Computed values

monoclinic Ta₃₆InSi₁₇C₁₈ [#8] / r2SCAN meta-GGA / shear modulus μ 103 GPa / modulus of elasticity in tension 268 GPa